{"formula": "the aqueous cleavage of the Si-N bond of SiF3-N(SiH3)2 (a cluster model of silicon nitride) by H3PO4", "case": "1 further explicit water, etchant at 1 mol/L, associative path", "xc": "ωB97M-V/SMD//B3LYP-D4", "remark": "this method missed its lab check", "ΔG(separated reactants → product complex) at 25 °C [kJ/mol]": -18.4}
{"formula": "the aqueous cleavage of the Si-B bond of SiF3-BH3⁻ (a cluster model of boron-doped silicon) by HF2⁻", "case": "3 further explicit waters, etchant at 1 mol/L, associative path", "xc": "ωB97M-V/SMD//B3LYP-D4", "remark": "this method missed its lab check; continuum solvation is poor at so high a charge", "ΔG(separated reactants → product complex) at 25 °C [kJ/mol]": -93.4}
{"formula": "Si–N bond cleavage by F⁻ in the silicon nitride cluster model Si(NH₂)₃-NH₂ in aqueous solution", "case": "2 extra explicit H2O, [etchant] = 1 M, associative pathway", "xc": "ωB97M-V/C-PCM//B3LYP-D4", "remark": "this method missed its lab check", "ΔG(separated reactants → product complex) at 25 °C [kJ/mol]": -1.8}
{"formula": "cleavage of the Ti–O bond by aqueous HF₂⁻ in the Ti(OH)₃-OTi(OH)₃ cluster model of TiO₂", "case": "pathway with the entering group first bound to the metal, at 1 M etchant with 3 more explicit waters", "xc": "LC-ωPBE-D3(BJ)/SMD//B3LYP-D4", "remark": "this method missed its lab check; includes the metal's uptake of water; the metal may hold too few waters; forms with a further bridge, which can be much lower, were left out", "ΔG(separated reactants → product complex) at 25 °C [kJ/mol]": -15.8}
{"formula": "the aqueous cleavage of the Si-N bond of Si(CH2SiH3)(OH)2-NHSiH3 (a cluster model of SiCN) by HO2⁻ (keeping its O-O bond)", "case": "3 further explicit waters, etchant at 1 mol/L, associative path", "xc": "r²SCAN-D4/SMD//B3LYP-D4", "remark": "this method missed its lab check", "ΔG(separated reactants → product complex) at 25 °C [kJ/mol]": -26.9}
{"formula": "cleavage of the Ge–Si bond by aqueous OH⁻ in the Ge(SiH₃)(OH)₂-SiH₃ cluster model of SiGe", "case": "1 extra explicit H2O, 1 M etchant, associative mechanism", "xc": "DLPNO-CCSD(T)/CBS//B3LYP-D4 plus ωB97M-V/SMD solvation", "remark": "this method missed its lab check; with so few waters the separated reactants lie too high, so the etchant seems too reactive", "ΔG(separated reactants → product complex) at 25 °C [kJ/mol]": -36.8}
{"formula": "Si–N bond cleavage by H₃PO₄ together with H₃O⁺ in the silicon nitride cluster model Si(NHSiH₃)₃-NH₂ in aqueous solution", "case": "3 more waters included explicitly, 1 mol dm⁻³ etchant with its components already associated, proceeds associatively", "xc": "r²SCAN-D4/SMD//B3LYP-D4", "remark": "this method missed its lab check", "ΔG(separated reactants → product complex) at 25 °C [kJ/mol]": -84.8}
{"formula": "H₂O₂-mediated cleavage of the Sn–N bond in aqueous solution (O–O bond preserved, oxidised tin nitride surface modelled as a SnF₃-NHSn(OH)₃ cluster)", "case": "pathway with the entering group first bound to the metal, at 1 M etchant with 3 more explicit waters", "xc": "ωB97M-V/SMD//B3LYP-D4", "remark": "this method missed its lab check; includes the metal's uptake of water; the metal may hold too few waters; forms with a further bridge, which can be much lower, were left out", "ΔG(separated reactants → product complex) at 25 °C [kJ/mol]": -171.8}
{"formula": "Si–Si bond scission by OH⁻ in water for the silicon model cluster Si(SiH₃)₂(OH)–SiH₃", "case": "2 extra explicit H2O, [etchant] = 1 M, associative pathway", "xc": "ωB97M-V/C-PCM//B3LYP-D4", "remark": "this method missed its lab check", "ΔG(separated reactants → product complex) at 25 °C [kJ/mol]": -111.3}
{"formula": "hydrolytic Si–O bond cleavage in the aluminum silicate cluster Si(OH)₃-OAl(OH)₂(H₂O) with aqueous H₃O⁺ as the acid", "case": "3 extra explicit H2O, [etchant] = 1 M, associative pathway", "xc": "r²SCAN-D4/SMD//B3LYP-D4", "remark": "this method missed its lab check; includes the metal's uptake of water; the metal may hold too few waters; forms with a further bridge, which can be much lower, were left out", "ΔG(separated reactants → product complex) at 25 °C [kJ/mol]": -5.3}
{"formula": "the aqueous cleavage of the Si-O bond of Si(OSiH3)3-OSiH3 (a cluster model of SiO2) by HF with H3PO4", "case": "3 further explicit waters, etchant at 1 mol/L, its parts already together, associative path", "xc": "LC-ωPBE-D3(BJ)/SMD//B3LYP-D4", "remark": "this method missed its lab check", "ΔG(separated reactants → product complex) at 25 °C [kJ/mol]": 27.6}
{"formula": "aqueous cleavage of the B-O bond of B(OH)2-OPO(OH)2 (a cluster model of borophosphosilicate glass) by H3PO4", "case": "3 extra explicit H2O, [etchant] = 1 M, associative pathway", "xc": "ωB97M-V/SMD//B3LYP-D4", "remark": "this method missed its lab check", "ΔG(separated reactants → product complex) at 25 °C [kJ/mol]": 0.8}
{"formula": "aqueous cleavage of the Si-O bond of Si-OH at a corner of the cage Si4O6, whose other corners bear H (a cluster model of SiO2) by HF2⁻", "case": "3 extra explicit H2O, [etchant] = 1 M, associative pathway", "xc": "r²SCAN-D4/SMD//B3LYP-D4", "remark": "this method missed its lab check", "ΔG(separated reactants → product complex) at 25 °C [kJ/mol]": -12.9}
{"formula": "the aqueous cleavage of the Si-O bond of Si(OSiH3)(OH)2-OSiH3 (a cluster model of SiO2) by HF2⁻", "case": "4 further explicit waters, etchant at 1 mol/L, associative path", "xc": "ωB97M-V/C-PCM//B3LYP-D4", "remark": "this method missed its lab check", "ΔG(separated reactants → product complex) at 25 °C [kJ/mol]": 15.8}
{"formula": "the aqueous cleavage of the Si-Ge bond of Si(GeH3)(OH)2-GeH3 (a cluster model of SiGe) by HF2⁻", "case": "2 further explicit waters, etchant at 1 mol/L, associative path", "xc": "PBE0-D3(BJ)/SMD//B3LYP-D4", "remark": "this method missed its lab check", "ΔG(separated reactants → product complex) at 25 °C [kJ/mol]": -79.0}
{"formula": "wet-etch step in which H₃PO₄ cleaves the Si-O bond of Si(C₂H₅)(OH)₂-OSiH₃, a cluster representing a low-κ film or a silane monolayer, in aqueous solution", "case": "3 extra explicit H2O, [etchant] = 1 M, associative pathway", "xc": "ωB97M-V/SMD//B3LYP-D4", "remark": "this method missed its lab check", "ΔG(separated reactants → product complex) at 25 °C [kJ/mol]": 26.9}
{"formula": "Ge(OH)₃–SiH₃ + H2O (aqueous Ge–Si cleavage assisted by NH₃, SiGe cluster model)", "case": "3 extra explicit H2O, [etchant] = 1 M, associative pathway", "xc": "LC-ωPBE-D3(BJ)/SMD//B3LYP-D4", "remark": "this method missed its lab check", "ΔG(separated reactants → product complex) at 25 °C [kJ/mol]": 15.4}
{"formula": "cleavage of the Y–O bond by aqueous HF₂⁻ in the Y(OH)₂(H₂O)-OY(OH)₂(H₂O) cluster model of Y₂O₃", "case": "pathway with the entering group first bound to the metal, at 1 M etchant with 3 more explicit waters", "xc": "ωB97M-V/C-PCM//B3LYP-D4", "remark": "this method missed its lab check; includes the metal's uptake of water; the metal may hold too few waters; forms with a further bridge, which can be much lower, were left out", "ΔG(separated reactants → product complex) at 25 °C [kJ/mol]": -177.8}
{"formula": "cleavage of the Ge–Ge bond in Ge(GeH₃)(OH)₂-GeH₃ (Ge cluster model) by F⁻ in aqueous solution", "case": "1 extra explicit H2O, 1 M etchant, associative mechanism", "xc": "ωB97M-V/C-PCM//B3LYP-D4", "remark": "this method missed its lab check; with so few waters the separated reactants lie too high, so the etchant seems too reactive", "ΔG(separated reactants → product complex) at 25 °C [kJ/mol]": -14.9}
{"formula": "SiGe etching by aqueous HF₂⁻ plus NH₄⁺ (cluster SiH(GeH₃)(OH)-GeH₃, Si-Ge bond broken)", "case": "3 more waters included explicitly, 1 mol dm⁻³ etchant with its components already associated, proceeds associatively", "xc": "PBE0-D3(BJ)/SMD//B3LYP-D4", "remark": "this method missed its lab check", "ΔG(separated reactants → product complex) at 25 °C [kJ/mol]": -63.2}
{"formula": "Si–O bond cleavage in Si(OH)₂F-OSi(OH)₃ (a cluster model of SiO₂) by HF in aqueous solution", "case": "2 extra explicit H2O, [etchant] = 1 M, associative pathway", "xc": "DLPNO-CCSD(T)/CBS//B3LYP-D4 plus ωB97M-V/SMD solvation", "remark": "this method missed its lab check", "ΔG(separated reactants → product complex) at 25 °C [kJ/mol]": 13.1}
{"formula": "aqueous Si(SiH₃)(OH)₂-H + NH₂O⁻ reaction (Si-H cleavage, Si cluster model)", "case": "3 extra explicit H2O, [etchant] = 1 M, associative pathway", "xc": "ωB97M-V/SMD//B3LYP-D4", "remark": "this method missed its lab check", "ΔG(separated reactants → product complex) at 25 °C [kJ/mol]": -100.5}
{"formula": "combined attack of HF and H₃O⁺ on an InCl₂(H₂O)-NHIn(OH)₂(H₂O) cluster representing InN with In–N bond rupture in aqueous medium", "case": "with 3 extra waters treated explicitly, 1 mol L⁻¹ preassembled etchant, metal first coordinates the incoming group", "xc": "r²SCAN-D4/SMD//B3LYP-D4", "remark": "this method missed its lab check; a structure keeps a stray imaginary mode; includes the metal's uptake of water; the metal may hold too few waters; forms with a further bridge, which can be much lower, were left out", "ΔG(separated reactants → product complex) at 25 °C [kJ/mol]": -142.0}
{"formula": "cleavage of the Si–N bond in the silicon nitride model cluster Si(OH)₂F-NHSiH₃ by aqueous HF₂⁻ in the presence of NH₄⁺", "case": "3 more waters included explicitly, 1 mol dm⁻³ etchant with its components already associated, proceeds associatively", "xc": "PBE0-D3(BJ)/SMD//B3LYP-D4", "remark": "this method missed its lab check", "ΔG(separated reactants → product complex) at 25 °C [kJ/mol]": -32.6}
{"formula": "Si–C bond cleavage in the low-k organosilicate cluster model Si(OH)₂F–CH₃ by two HF molecules in aqueous solution", "case": "3 more waters included explicitly, 1 mol dm⁻³ etchant with its components already associated, proceeds associatively", "xc": "DLPNO-CCSD(T)/CBS//B3LYP-D4 plus ωB97M-V/SMD solvation", "remark": "this method missed its lab check", "ΔG(separated reactants → product complex) at 25 °C [kJ/mol]": -93.4}
{"formula": "HF₂⁻-induced Si–N bond scission at the Si(NH₂)₂-NH unit of the silicon nitride model ring Si(NH₂)₂NH(SiH₂NH)₃ in water", "case": "3 extra explicit H2O, [etchant] = 1 M, associative pathway", "xc": "ωB97M-V/C-PCM//B3LYP-D4", "remark": "this method missed its lab check", "ΔG(separated reactants → product complex) at 25 °C [kJ/mol]": -43.8}
{"formula": "Si–Ge scission in SiGe by F⁻(aq) with NH₄⁺(aq) (cluster model: SiH₂(GeH₃)-GeH₃)", "case": "3 more waters included explicitly, 1 mol dm⁻³ etchant with its components already associated, proceeds associatively", "xc": "r²SCAN-D4/SMD//B3LYP-D4", "remark": "this method missed its lab check", "ΔG(separated reactants → product complex) at 25 °C [kJ/mol]": -2.6}
{"formula": "aqueous Ga–P oxidation reaction between H₂O₂ and the Ga(OH)₂(H₂O)–PH₂ molecular cluster model of GaP", "case": "multistep oxidation pathway, [etchant] = 1 M, without additional explicit water", "xc": "r²SCAN-D4/SMD//B3LYP-D4", "remark": "this method missed its lab check; includes the metal's uptake of water; the metal may hold too few waters", "ΔG(separated reactants → product complex) at 25 °C [kJ/mol]": -352.9}
{"formula": "Si–N bond cleavage by H₃PO₄ together with H₃O⁺ in the silicon nitride cluster model Si(NH₂)(OH)₂-NHSiH₃ in aqueous solution", "case": "3 more waters included explicitly, 1 mol dm⁻³ etchant with its components already associated, proceeds associatively", "xc": "LC-ωPBE-D3(BJ)/SMD//B3LYP-D4", "remark": "this method missed its lab check", "ΔG(separated reactants → product complex) at 25 °C [kJ/mol]": -67.1}
{"formula": "Si–Si bond scission by HF₂⁻ in water for the silicon model cluster Si(SiH₃)F₂–SiH₃", "case": "6 extra explicit H2O, [etchant] = 1 M, associative pathway", "xc": "ωB97M-V/C-PCM//B3LYP-D4", "remark": "this method missed its lab check", "ΔG(separated reactants → product complex) at 25 °C [kJ/mol]": -131.1}
{"formula": "the aqueous cleavage of the Si-O bond of Si(OH)2F-OH by HF with H3PO4", "case": "3 further explicit waters, etchant at 1 mol/L, its parts already together, associative path", "xc": "ωB97M-V/C-PCM//B3LYP-D4", "remark": "this method missed its lab check", "ΔG(separated reactants → product complex) at 25 °C [kJ/mol]": -4.1}
{"formula": "Si–O scission in SiF₃-OH(aq) by H₃PO₄ + H₃O⁺", "case": "3 more waters included explicitly, 1 mol dm⁻³ etchant with its components already associated, proceeds associatively", "xc": "r²SCAN-D4/SMD//B3LYP-D4", "remark": "this method missed its lab check", "ΔG(separated reactants → product complex) at 25 °C [kJ/mol]": 32.3}